DFT results

formula; system; functional; remark; result
gas-phase reaction Mo(N(CH3)2)4 → MoH(N(CH3)2)3 + CH3NCH2; -; PBE0-D3(BJ); "the same calculation in ωB97M-V missed its lab check on main-group barriers; the saddle lies below the separated products; the products need a change of spin"; "activation enthalpy at 298 K (one step) 120.5 kJ/mol; activation entropy at 298 K and 1 bar (one step) 6 J/(mol K)"
OH-terminated α-cristobalite SiO2(101) bearing 4.9 single Si–OH groups per square nanometer; "C atom (in C3H9Si; bonded to 3 H and Si; one of 3 alike) of the adsorbed product of the step O-H* + SiMe3Cl → O-SiMe3* + HCl, coverage 0.61 per nm²"; HSE06 ΔSCF on r2SCAN+rVV10 geometries; "not checked against measurements; the product may have lower forms"; core-level C 1s binding-energy shift (relative to C bonded to 3 H and Si in gaseous SiMe3Cl) -0.55 eV